LaPtCu2 (#160) / r²SCAN / volume 19.5 Å³/atom
Cu6InSn (P4/nmm), 2 + 2 superlattice / r2SCAN+D3(BJ) / density of states within about 0.4 eV of the Fermi level 0.246 states/eV per atom